First-principles data

According to r²SCAN+rVV10, a surface Ru atom (bonded to 9 Ru, and to C of the adsorbate; level with the adsorbate-free surface's top heavy atom; one of 4 alike) beside reacted Cr(CO)6 (split into C4CrO4 (on Ru) and 2 × CO (on Ru)) on bare Ru(0001) slab (surface coverage 0.99 nm⁻²) (remark: other products may be lower) has a shortest Ru-Ru bond distance of 2.56 Å, a longest Ru–Ru bond length of 2.82 Å and a Ru–C bond length to the adsorbate of 2.18 Å.